Calculated properties

1. Ta(110) (clean surface), ordered monolayer of the phosphonic acid C12H27O3P (R-PO(OH)2 → RPO3H* + ½ H2, R = dodecyl), coverage 3.72 molecules nm⁻², 2 per surface cell: BEEF-vdW on rev-vdW-DF2 geometries (remark: this kind of calculation missed its lab check; such changes were mostly too negative) change in work function after coating (Δφ) -2.30 eV
2. ZrHfO4 [Pc, #7], (Sr_Hf–Y_Hf) defect complex, polar orthorhombic phase, alternating Hf/Zr (001) layers, charge state 0, S = 1/2, approximately C1 symmetry: DD-PBE0 on HSE06 geometries (remark: a lower, rearranged state exists) total net spin on hafnium atoms -0.01 electrons, total net spin on oxygen atoms 1.04 electrons, total net spin on strontium atoms 0.00 electrons, total net spin on yttrium atoms 0.00 electrons, total net spin on zirconium atoms -0.03 electrons
3. bilayer of GaSe-type GaInS2 (S-Ga-In-S from the bottom) on ZrS2 with its upper layer shifted 7/12 of the cell's long diagonal from AbC CbbC stacking, letters from the bottom, anions uppercase, strained to a common lattice, AbC AccA reached at 1/3: r2SCAN+rVV10 (remark: not checked against measurements) energy relative to AbC AccA stacking 16.42 meV per unit cell, vertical separation between the closest atomic planes of neighboring layers 3.173 Å, electrostatic potential difference (vacuum above minus vacuum below) -417.8 mV
4. hafnon (HfSiO4), (La_Hf–La_Hf) defect complex, charge -1, spin 1/2, about C2h symmetry, nucleus: O with 1 Si at 1.60 Å, 1 Hf at 2.09 Å and 1 La at 2.50 Å, 2.47 Å from the atom with the most spin, mean of 2 alike: PBEsol on HSE06 geometries Fermi contact hyperfine coupling a_iso of ¹⁷O -3.82 MHz, ¹⁷O anisotropic hfi parameter (A∥ − a)/2 -16.1 MHz, N↑ − N↓ in the atom's Voronoi cell 0.100 electrons
5. amorphous oxide with a metal composition of In:Ga:Zn = 3:2:1, O atom (bonded to 2 In and 1 Ga; to 2 In and 2 Ga without the defect; 2.98 Å from the defect) at an O vacancy holding one H (charge +1; as H on metal; the missing O was bonded to 1 In, 1 Ga and 2 Zn; nearest metals Ga at 1.9 Å, Zn at 2.3 Å, In at 2.5 Å, Zn at 2.6 Å and Ga at 3.2 Å): r2SCAN meta-GGA (remark: such values missed their lab check; a learned potential made the glass; includes a lasting rearrangement of the glass) electric quadrupole coupling constant C_Q of the O-17 nucleus 5.16 MHz, EFG asymmetry parameter η 0.84
6. monoclinic ZrO2 [P2_1/c, #14], (La_Zr–Ti_Zr) defect complex, charge 0, spin 1/2, about C1 symmetry, nucleus: O with 3 Zr at 2.06 to 2.14 Å, 2.68 Å from the atom with the most spin: DD-PBE0 on HSE06 geometries (remark: a lower, rearranged state exists; the sign means little, as η is near 1) eQV_zz/h at the ¹⁷O nucleus -0.52 MHz
7. 4H-SiC [P63mc], Pd on Si's site, 4H polytype, charge 0, spin 1, on the hexagonal site of Si, about Cs symmetry, nucleus: C with 3 Si at 1.84 to 1.85 Å and 1 Pd at 2.10 Å, 2.1 Å from the atom with the most spin: r2SCAN on HSE06 geometries (remark: the ground state is unsure; in a test radical the isotropic part was over 25% off the all-electron value) carbon-13 contact hyperfine coupling 36.6 MHz, ¹³C anisotropic hyperfine parameter b (A∥ = a + 2b) 14.2 MHz
8. bare a-Al2O3 surface, Cl atom (bonded to Zr, and to Al of the surface; one of 2 alike) of intact adsorbed ZrCl4, at a coverage of 0.90/nm²: r2SCAN on r2SCAN+rVV10 geometries (remark: one small patch, and a learned potential made the glass; at best metastable, as a reacted form is lower) atoms-in-molecules (AIM) charge on Cl in the ground state -0.72 e, Bader charge of Cl with the core hole (hole charge included) 0.02 e, increase in the adsorbate's Bader electron population with the core hole (an overestimate of the charge transfer) 0.15
9. adsorbate-free Pd (111) facet, C atom (in C2H5; bonded to 2 H and C, and to Pd of the surface) of the adsorbed product of the step ZnEt2 → ZnEt* + Et*, at a coverage of 0.95/nm²: r2SCAN on r2SCAN+rVV10 geometries (remark: the product may have lower forms) atoms-in-molecules (AIM) charge on C in the ground state -0.06 e, Bader charge of C with the core hole (hole charge included) -1.04 e, increase in the adsorbate's Bader electron population with the core hole (an overestimate of the charge transfer) 0.83
10. a-GaZnO (Ga:Zn = 2:1), O atom (bonded to 1 Ga and 2 Zn; to 1 Ga and 3 Zn without the defect; 3.77 Å from the defect) at interstitial H (charge -1; as a hydroxyl; nearest metals Ga at 2.5 Å, Ga at 2.7 Å, Ga at 3.1 Å, Ga at 3.3 Å and Ga at 3.3 Å): r2SCAN meta-GGA (remark: such values missed their lab check; a learned potential made the glass; metals trap two of the electrons; includes a lasting rearrangement of the glass) electric quadrupole coupling constant C_Q of the O-17 nucleus 4.80 MHz, EFG asymmetry parameter η 0.59
11. aqueous cleavage of the Si-O bond of Si(OH)2F-OH by HO2⁻ (keeping its O-O bond), microsolvated by 3 extra waters, 1 mol/L etchant, associative route: DLPNO-CCSD(T)/CBS//B3LYP-D4 plus ωB97M-V/SMD solvation (remark: this method missed its lab check) effective activation Gibbs energy at 25 °C (maximum rise above the lowest preceding minimum, reactants included) 62.3 kJ/mol, lg(k/s⁻¹) per bond from Eyring theory at 25 °C and c(etchant) = 1 mol/L 1.9
12. Ru(0001) slab with H adatoms in threefold fcc sites at full monolayer coverage, S atom (in a molecule with no bond to the surface; bonded to H and C) of intact adsorbed HexSH, at a coverage of 0.99/nm²: r2SCAN ΔSCF on r2SCAN+rVV10 geometries (remark: its lab check passed, but had no case like this) BE(S 2p3/2) relative to the Fermi edge with single-line experimental calibration 162.87 eV
13. loss of neutral acac from Mg(OH)(acac) by dissociative electron attachment in the gas phase, forming Mg(OH)⁻, acac: acetylacetonato: CCSD(T)//ωB97X-D3(BJ) (remark: not checked against measurements) thermochemical threshold Eth(0 K) 4.06 eV
14. BN [F-43m, #216], primary B recoil, 117 eV transferred to an atom coordinated to 4 N, single event, 184 atoms per cell, 0 K, initial momentum along [-1 1 0.2], 43° off the direction to a bonded atom, B lying 2.5 Å downrange at a lateral offset of 0.3 Å: r2SCAN molecular dynamics PKA kinetic energy at t = 257.2 fs 0.60 eV
15. CH3OH adsorbed on Ir(211) precovered with 1.6 acac per nm², 1.82 nm² cell, acac: acetylacetonate: optB88-vdW//rev-vdW-DF2 (remark: the same calculation in rev-vdW-DF2 missed its lab check on clean surfaces; the layer has a lower arrangement that the search missed; the search may have missed a lower arrangement of the layer) E_ads (negative if bound) -1.11 eV
16. NH3* + O* -> NH2* + OH* on Al/Cu-terminated θ CuAl2 (101): RPBE//rev-vdW-DF2 (remark: not checked against measurements) reaction energy with each species adsorbed separately 0.10 eV